Relaxed structures from a DFT study of La on Al's site next to interstitial O in Al2O3 (R-3c)

They can include metastable forms, forms that only their symmetry keeps from distorting, and reference structures, such as a clean host or a free molecule. Many lattices were held, and may come from another functional. Learned potentials proposed many of the starting structures, and made any amorphous part.

A supercell with the defect (75 Al, 1 La and 115 O atoms, charge -1, net moment 1 μB), relaxed in HSE06:
191
Lattice="4.7596 10.9917 -4.3321 7.1393 -9.6178 -4.3321 -11.8989 -1.374 -4.3321" pbc="T T T"
Al 0.003 0.004 -11.085
Al 0.006 -2.75 -10.603
Al -2.374 1.373 -10.601
Al 2.392 1.367 -10.589
O -3.104 -5.397 -9.759
O -0.896 -4.152 -9.796
O -3.05 -2.895 -9.832
O -0.703 -1.248 -9.787
O -3.29 0.009 -9.806
O 1.469 0.004 -9.758
O 6.236 0.007 -9.769
O -0.705 1.283 -9.792
O -3.11 2.849 -9.753
O -0.933 4.115 -9.755
O 1.648 -2.857 -9.75
O 4.024 -1.25 -9.725
O 4.029 1.263 -9.735
O 1.654 2.835 -9.743
O -3.147 5.35 -9.742
Al -4.749 -5.503 -8.908
Al 0.01 -5.492 -8.915
Al -2.328 -1.374 -8.932
Al 2.386 -1.366 -8.904
Al 7.134 -1.375 -8.913
Al -4.765 2.734 -8.903
Al 4.76 2.748 -8.9
Al -0.003 2.75 -8.917
Al -2.464 6.832 -8.88
Al -2.349 -4.121 -8.465
Al -4.761 -8.243 -8.421
Al 2.397 -4.115 -8.425
Al -4.749 -0.042 -8.424
Al 0.014 0.023 -8.441
Al 4.763 0.005 -8.428
Al 9.518 0.004 -8.437
Al -2.395 4.115 -8.429
Al 2.372 4.078 -8.426
Al -4.781 8.242 -8.422
O -3.799 -1.532 -7.924
O -1.516 -2.688 -7.696
O -1.636 0.003 -7.679
O -3.835 -9.62 -7.594
O -6.411 -8.357 -7.592
O -1.669 -8.349 -7.574
O -4.039 -6.77 -7.581
O 0.719 -6.733 -7.572
O -6.224 -5.507 -7.591
O -1.462 -5.495 -7.58
O 3.312 -5.472 -7.56
O -4.031 -4.271 -7.623
O 0.758 -4.253 -7.594
O 5.505 -4.224 -7.574
O -6.432 -2.633 -7.568
O 3.135 -2.631 -7.586
O 7.88 -2.636 -7.6
O 0.969 -1.362 -7.61
O 5.694 -1.371 -7.593
O 10.448 -1.375 -7.619
O -6.462 -0.089 -7.633
O 3.129 -0.106 -7.569
O 7.874 -0.111 -7.607
O -4.043 1.491 -7.596
O 0.751 1.489 -7.583
O 5.496 1.492 -7.592
O 10.256 1.488 -7.614
O 3.309 2.745 -7.577
O 8.067 2.747 -7.6
O -6.226 2.75 -7.58
O -1.438 2.771 -7.599
O -4.051 4.01 -7.599
O 0.731 3.999 -7.575
O 5.482 4.015 -7.572
O -6.42 5.603 -7.596
O -1.685 5.562 -7.552
O 3.099 5.592 -7.583
O -3.88 6.854 -7.578
O -6.419 8.132 -7.594
O -4.02 9.728 -7.584
O 0.896 6.823 -7.519
O -1.69 8.017 -7.438
Al -4.743 -2.753 -6.891
Al 0.087 -2.763 -6.794
Al 9.531 -2.751 -6.764
Al -2.38 1.459 -6.763
Al -2.362 9.617 -6.753
Al -7.142 -6.876 -6.738
Al -2.397 -6.87 -6.739
Al 2.368 -6.834 -6.717
Al 4.78 -2.736 -6.735
Al -7.145 1.376 -6.738
Al 2.401 1.371 -6.733
Al 7.15 1.375 -6.742
Al -4.776 5.485 -6.742
Al -0.032 5.464 -6.717
Al 4.751 5.49 -6.734
Al 2.365 -9.558 -6.258
Al -0.012 -5.491 -6.263
Al 4.771 -5.491 -6.251
Al 2.406 -1.381 -6.251
Al 7.168 -1.368 -6.264
Al 0.021 2.742 -6.261
Al 4.776 2.749 -6.256
Al -9.52 2.75 -6.255
Al 7.122 6.857 -6.255
Al -4.791 -5.481 -6.243
Al -7.19 -1.388 -6.218
Al -4.752 2.753 -6.244
Al -2.395 6.863 -6.212
Al 2.344 6.851 -6.25
O -4.804 -1.085 -6.096
La -2.398 -1.368 -5.802
O 6.385 0.115 -5.466
O -3.081 2.817 -5.453
O 4.028 -9.731 -5.443
O 1.65 -8.105 -5.373
O 6.401 -8.141 -5.44
O -0.924 -6.868 -5.41
O 3.845 -6.848 -5.399
O -3.127 -5.684 -5.407
O 1.644 -5.609 -5.408
O 6.418 -5.611 -5.414
O -5.649 -4.072 -5.416
O -0.745 -3.985 -5.43
O 4.071 -4.014 -5.406
O -3.554 -3.148 -5.387
O -8.155 -2.799 -5.416
O 1.576 -2.835 -5.445
O 6.236 -2.738 -5.416
O -10.265 -1.48 -5.394
O -0.274 -1.479 -5.392
O 4.05 -1.485 -5.408
O -7.916 0.149 -5.43
O 1.729 0.14 -5.4
O -10.451 1.375 -5.416
O -5.748 1.418 -5.396
O -0.898 1.374 -5.422
O 3.853 1.391 -5.417
O 1.663 2.639 -5.411
O 6.418 2.637 -5.427
O -7.89 2.657 -5.408
O -5.484 4.24 -5.42
O -0.705 4.229 -5.402
O 4.028 4.232 -5.418
O -3.315 5.527 -5.394
O 1.464 5.481 -5.399
O 6.201 5.486 -5.418
O -0.733 6.732 -5.379
O 4.009 6.762 -5.446
O 6.373 8.33 -5.42
O 1.644 8.359 -5.447
O 3.821 9.613 -5.444
O -3.253 0.557 -5.335
O -6.079 -1.578 -4.814
Al 4.754 -8.239 -4.582
Al 2.43 -4.158 -4.574
Al -9.53 0.004 -4.571
Al -4.879 -0.003 -4.604
Al 4.766 0.013 -4.572
Al 2.385 4.12 -4.569
Al -2.36 4.188 -4.568
Al 4.743 8.235 -4.586
Al -2.401 -4.235 -4.542
Al 0.108 0.063 -4.543
Al 2.373 -6.88 -4.083
Al -4.883 -2.859 -4.076
Al 0.091 -2.754 -4.1
Al 4.76 -2.751 -4.087
Al -7.169 1.409 -4.077
Al 2.425 1.387 -4.086
Al -2.418 1.476 -4.054
Al 0.02 5.499 -4.084
Al 4.761 5.486 -4.093
O -1.669 -2.822 -3.356
O -4.007 -1.275 -3.369
O -1.472 -0.017 -3.33
O 3.11 5.382 -3.267
O 3.106 -5.397 -3.249
O 0.924 -4.139 -3.249
O 3.111 -2.879 -3.242
O 0.758 -1.258 -3.195
O 3.296 -0.007 -3.233
O -4.041 1.316 -3.167
O 0.75 1.271 -3.242
O -1.634 2.889 -3.235
O 3.106 2.874 -3.248
O 0.927 4.12 -3.242
O -6.238 0.113 -3.142
Al -2.399 -1.371 -2.416
Al 2.382 -1.395 -2.388
Al 0.012 2.754 -2.396
Al 0.009 -0.014 -1.917
